When V_Te in KLaTe2 (space group R-3m) (under the most favorable growth conditions for the defect) is calculated with r2SCAN+rVV10 with HSE06 band edges (remark: further charges may be stable), the ΔEf(q = +2) with the Fermi energy at the VBM is -1.92 eV and the ΔEf(q = +1) with the Fermi energy at the VBM is -0.60 eV.